Simulation summary

| crystal | case | theory | remark | result |
|---|---|---|---|---|
| the reaction MoBr4* → MoBr3* + Br* on Si-terminated tetragonal MoSi2(112) precovered with 5.6 I per nm² | 1.24 nm² cell | rev-vdW-DF2 | the surface itself rearranges; the layer rearranges into a higher form than its reference, and a lower one may exist; the search may have missed a lower arrangement of the layer | r(Mo···Br) of the scissile bond in the transition structure 3.38 angstrom; ν$_{imag}$ of the transition state (magnitude, slab frozen) 22 cm⁻¹; net QTAIM charge on the adsorbate in the transition state -1.15 e; ZPE(TS) − ZPE(reactant state) 0.00 eV |
| elementary step MoBr$_4$* → MoBr$_3$* + Br* on the Si-terminated (110) surface of Mo$_3$Si at a preadsorbed Si coverage of 8.9 nm⁻² | surface cell area 1.35 nm² | rev-vdW-DF2 | the saddle has no imaginary mode on a rigid slab | r(Mo···Br) of the scissile bond in the transition structure 3.06 angstrom; net QTAIM charge on the adsorbate in the transition state -1.27 e; ZPE(TS) − ZPE(reactant state) 0.00 eV |